{"compound": "monoclinic CdZn2HgSeTe3", "space_group": "Cm", "system": "+2% biaxial strain in the (001) plane", "method": "PET-OMAD-S+D3(BJ) (machine-learned potential)", "average volume per atom [Å³ per atom]": 28.8}
{"compound": "cubic ScRhCuAl", "space_group": "F-43m", "method": "optB88-vdW", "density of states within about 0.2 eV of the Fermi energy [states/eV per atom]": 0.580, "average Fermi velocity [10⁵ m/s]": 5.095}
{"compound": "tetragonal Cs3AuI2", "space_group": "I4/mmm", "method": "WC", "me* [m0]": 0.57}
{"compound": "Cs2ZrF6", "space_group": "P-3m1", "method": "HSE06 hybrid DFT", "calculated Eg [eV]": 9.28}
{"compound": "monoclinic Sr3Ca3Pt3AgAu2", "space_group": "C2", "method": "HSE06 hybrid DFT", "ΔHf [eV per atom]": -0.74}
{"compound": "In8P4As3Sb", "space_group": "P3m1", "method": "DFT (PBEsol)", "average volume per atom [Å³ per atom]": 27.5}
{"compound": "monoclinic ScInSe2O6F2", "space_group": "Pm", "method": "DFT (PBEsol)", "remark": "doubtful", "me* [m0]": 1.54}
{"compound": "triclinic Al2SeSCl2", "space_group": "P-1", "method": "PET-OMAD-S+D3(BJ) (machine-learned potential)", "remark": "doubtful: it relaxed to a cell whose proportions differ from the given one's by over 8%", "lowest zone-center optical phonon frequency (negative if imaginary) [cm^-1]": 49.45}
{"compound": "monoclinic AlNbO4", "space_group": "P2/c", "method": "DFT (PBEsol)", "shear modulus (VRH average) [GPa]": 91.95, "E_Hill [GPa]": 240.9, "maximum zone-centre phonon frequency ω_max of the modelled cell [cm^-1]": 830.7, "Hill-averaged Poisson ratio": 0.310, "longitudinal wave speed cL in a polycrystal [km s⁻¹]": 8.102, "vt (polycrystal) [km s⁻¹]": 4.253}
{"compound": "SnGe3Si6", "space_group": "I-4m2", "method": "PET-MAD-S 1.6 (machine-learned potential)", "average volume per atom [Å³ per atom]": 22.2}
{"compound": "cubic MnFe2Si", "space_group": "Fm-3m", "system": "+1.2% shear strain between [110] and [001]", "method": "v2-sregTM", "density of states within about 0.2 eV of the Fermi energy [states/eV per atom]": 0.977, "average Fermi velocity [10⁵ m/s]": 1.327, "degree of spin polarisation around EF [%]": 99.06, "highest spin moment of any atom [μB]": 2.414}
{"compound": "hexagonal BiSBr", "space_group": "P6_3mc", "system": "on the lattice of BiSeBr", "method": "HSE06+D3(BJ)", "calculated Eg [eV]": 2.35, "experimental value": "unstrained BiSBr (SbSI type, Pnma): band gap 1.88 eV"}
{"compound": "C11b Cr2Al", "space_group": "I4/mmm", "system": "-1% uniaxial strain along [100]", "method": "r2SCAN meta-GGA", "average volume per atom [Å³ per atom]": 12.3}
{"compound": "Al3BN2As2", "space_group": "Cm", "method": "PET-MAD-S 1.6 (machine-learned potential)", "remark": "without LO-TO splitting", "highest Γ-point phonon frequency [cm^-1]": 753}
{"compound": "tetragonal Y6AlSn", "space_group": "P4/mmm", "method": "BEEF-vdW", "density of states within about 0.2 eV of the Fermi energy [states/eV per atom]": 1.301}
{"compound": "tetragonal NaCuC2", "space_group": "P4/mmm", "system": "-2% biaxial strain in the (110) plane", "method": "r2SCAN meta-GGA", "lowest zone-center optical phonon frequency (negative if imaginary) [cm^-1]": 99.67}
{"compound": "beta-WB", "system": "+2.4% uniaxial strain along [010]", "method": "optB88-vdW", "remark": "without LO-TO splitting", "highest Γ-point phonon frequency [cm^-1]": 657}
{"compound": "BaSr3Zn2", "space_group": "P4mm", "method": "PBEsol+D3(BJ)", "average volume per atom [Å³ per atom]": 34.1}
{"compound": "rhombohedral Hg2Zn3Se4Te", "space_group": "R3m", "system": "at 6 GPa", "method": "r2SCAN+D3(BJ)", "average volume per atom [Å³ per atom]": 23.9}
{"compound": "orthorhombic Ge", "space_group": "Cmcm", "method": "r2SCAN meta-GGA", "theoretical density [g cm⁻³]": 5.284, "average nearest-neighbor distance ⟨dNN⟩ [Å]": 2.452, "mean Ge–neighbor distance (4 nearest neighbors) [Å]": 2.457, "experimental value": "Ge (diamond, Fd-3m): density 5.32 g/cm³ (298 K)"}
{"compound": "trigonal In5GaSe3S3", "space_group": "P3m1", "system": "+2.25% biaxial strain in the (0001) plane, other dimensions held", "method": "rVV10", "E_strained − E_unstrained [meV/atom]": 7.768, "mean biaxial stress (tension positive) [GPa]": 1.875}
{"compound": "CsSnCl3", "space_group": "I4/mcm", "method": "DFT-LDA", "elastic stiffness constant C13 [GPa]": 21.16, "elastic stiffness constant C33 [GPa]": 65.67, "elastic stiffness constant C44 [GPa]": 3.17, "Hill-averaged Poisson ratio": 0.384}
{"compound": "orthorhombic Y4AsBiSb2", "space_group": "Cmmm", "system": "-3.6% biaxial strain in the (001) plane, other dimensions held", "method": "DFT (PBEsol)", "density of states within about 0.2 eV of the Fermi energy [states/eV per atom]": 0.165, "E_strained − E_unstrained [meV/atom]": 39.57, "mean biaxial stress (tension positive) [GPa]": -6.903}
{"compound": "CeAg2In", "space_group": "Fm-3m", "method": "r2SCAN meta-GGA", "lowest zone-center optical phonon frequency (negative if imaginary) [cm^-1]": 83.56}